Simulation summary

Within r2SCAN with HSE06's shift, melt-quenched amorphous InTeSe (atomic ratio In:Te:Se = 15:8:77) (remark: a learned potential made the glass) is found to have a refractive index (1550 nm) of 3.088. melt-quenched amorphous In–Sn–Ga–Zn–O (33.5 at.% In, 2.4 at.% Sn, 2 at.% Ga, 2 at.% Zn and 60.1 at.% O) was studied in r2SCAN+rVV10 (remark: a learned potential made the glass), where its mass density equals 6.77 g/cm3. Within a learned potential, melt-quenched amorphous GeTeSe (atomic ratio Ge:Te:Se = 26:37:37) is found to have a mass density of 4.683 g/cm3, a number of atoms per unit volume of 29.591 atoms/nm³ and a ⟨CN⟩ of 2.568. amorphous Fe60Co29Nb11 was studied in r2SCAN (remark: a learned potential made the glass; some cells are partly ordered), where its isochoric specific heat capacity from harmonic phonons at 100 K equals 0.229 J g⁻¹ K⁻¹, its isochoric specific heat capacity from harmonic phonons at 150 K equals 0.307 J g⁻¹ K⁻¹, its isochoric specific heat capacity from harmonic phonons at 200 K equals 0.346 J g⁻¹ K⁻¹, its isochoric specific heat capacity from harmonic phonons at 250 K equals 0.367 J g⁻¹ K⁻¹, its isochoric specific heat capacity from harmonic phonons at 300 K equals 0.379 J g⁻¹ K⁻¹ and its isochoric specific heat capacity from harmonic phonons at 400 K equals 0.392 J g⁻¹ K⁻¹. Within r2SCAN, melt-quenched amorphous SiSb3Se6 (remark: a learned potential made the glass) is found to have a zero-frequency dielectric constant of 17.705. Within r2SCAN with HSE06's shift, amorphous Ge19Sn15Te66 (remark: a learned potential made the glass) is found to have a refractive index (1550 nm) of 4.731. Within r2SCAN+rVV10, melt-quenched amorphous Ta–Nb–La–O (18.5 at.% Ta, 7.1 at.% Nb, 4.2 at.% La and 70.2 at.% O) (remark: a learned potential made the glass) is found to have an isochoric specific heat capacity from harmonic phonons at 100 K of 0.144 J g⁻¹ K⁻¹, an isochoric specific heat capacity from harmonic phonons at 150 K of 0.210 J g⁻¹ K⁻¹, an isochoric specific heat capacity from harmonic phonons at 200 K of 0.260 J g⁻¹ K⁻¹, an isochoric specific heat capacity from harmonic phonons at 250 K of 0.298 J g⁻¹ K⁻¹, an isochoric specific heat capacity from harmonic phonons at 300 K of 0.327 J g⁻¹ K⁻¹ and an isochoric specific heat capacity from harmonic phonons at 400 K of 0.364 J g⁻¹ K⁻¹. Within r2SCAN with HSE06's shift, melt-quenched amorphous Zn–Ga–In–Sn–O (11.3 at.% Zn, 10.9 at.% Ga, 9.3 at.% In, 8.9 at.% Sn and 59.5 at.% O) (remark: a learned potential made the glass) is found to have a refractive index (633 nm) of 2.032. Within r2SCAN with HSE06's shift, melt-quenched amorphous Hf–Zr–O–N (29.2 at.% Hf, 4.8 at.% Zr, 62 at.% O and 4 at.% N) (remark: a learned potential made the glass) is found to have a theoretical optical band gap (Tauc) of 4.561 eV and a refractive index (633 nm) of 2.156. Within r2SCAN+rVV10, melt-quenched amorphous Zr–Si–Hf–O (18 at.% Zr, 11.7 at.% Si, 3.7 at.% Hf and 66.7 at.% O) (remark: a learned potential made the glass) is found to have an isochoric specific heat capacity from harmonic phonons at 100 K of 0.181 J g⁻¹ K⁻¹, an isochoric specific heat capacity from harmonic phonons at 150 K of 0.282 J g⁻¹ K⁻¹, an isochoric specific heat capacity from harmonic phonons at 200 K of 0.362 J g⁻¹ K⁻¹, an isochoric specific heat capacity from harmonic phonons at 250 K of 0.424 J g⁻¹ K⁻¹, an isochoric specific heat capacity from harmonic phonons at 300 K of 0.472 J g⁻¹ K⁻¹ and an isochoric specific heat capacity from harmonic phonons at 400 K of 0.537 J g⁻¹ K⁻¹. Within r2SCAN, amorphous Ti69Al25B6 (remark: a learned potential made the glass; some cells are partly ordered; this method failed its lab check) is found to have a total thermal conductivity λ at T = 100 K of 1.71 W/mK, a total thermal conductivity λ at T = 150 K of 2.43 W/mK, a total thermal conductivity λ at T = 200 K of 3.07 W/mK, a total thermal conductivity λ at T = 250 K of 3.69 W/mK, a total thermal conductivity λ at T = 400 K of 5.52 W/mK and a total thermal conductivity λ at T = 500 K of 6.75 W/mK. melt-quenched amorphous GeO2 was studied in r2SCAN+rVV10 (remark: a learned potential made the glass; this method failed its lab check; its conductivities tend to be low), where its harmonic (Allen-Feldman) thermal conductivity at 100 K equals 0.360 W/mK, its harmonic (Allen-Feldman) thermal conductivity at 150 K equals 0.450 W/mK, its harmonic (Allen-Feldman) thermal conductivity at 200 K equals 0.504 W/mK, its harmonic (Allen-Feldman) thermal conductivity at 250 K equals 0.539 W/mK, its harmonic (Allen-Feldman) thermal conductivity at 400 K equals 0.600 W/mK and its harmonic (Allen-Feldman) thermal conductivity at 500 K equals 0.621 W/mK. Within r2SCAN, amorphous Si69B16Ba8Ca7 oxide (remark: a learned potential made the glass) is found to have a zero-frequency dielectric constant of 4.939. a-CoFeB (atomic ratio Co:Fe:B = 65:25:10) was studied in r2SCAN (remark: a learned potential made the glass; some cells are partly ordered; this method failed its lab check), where its lattice thermal conductivity κ_L at 300 K equals 0.98 W/mK. an amorphous solid of 43.1% SiO2, 56.9% PbO by moles was studied in r2SCAN+rVV10 (remark: a learned potential made the glass), where its isochoric specific heat capacity from harmonic phonons at 100 K equals 0.155 J g⁻¹ K⁻¹, its isochoric specific heat capacity from harmonic phonons at 150 K equals 0.203 J g⁻¹ K⁻¹, its isochoric specific heat capacity from harmonic phonons at 200 K equals 0.239 J g⁻¹ K⁻¹, its isochoric specific heat capacity from harmonic phonons at 250 K equals 0.267 J g⁻¹ K⁻¹, its isochoric specific heat capacity from harmonic phonons at 300 K equals 0.290 J g⁻¹ K⁻¹ and its isochoric specific heat capacity from harmonic phonons at 400 K equals 0.323 J g⁻¹ K⁻¹. Within r2SCAN+rVV10, melt-quenched amorphous GeAsSe (atomic ratio Ge:As:Se = 38:29:33) (remark: a learned potential made the glass; this method failed its lab check; its conductivities tend to be low) is found to have a harmonic (Allen-Feldman) thermal conductivity at 100 K of 0.174 W/mK, a harmonic (Allen-Feldman) thermal conductivity at 150 K of 0.187 W/mK, a harmonic (Allen-Feldman) thermal conductivity at 200 K of 0.193 W/mK, a harmonic (Allen-Feldman) thermal conductivity at 250 K of 0.196 W/mK, a harmonic (Allen-Feldman) thermal conductivity at 400 K of 0.199 W/mK and a harmonic (Allen-Feldman) thermal conductivity at 500 K of 0.200 W/mK.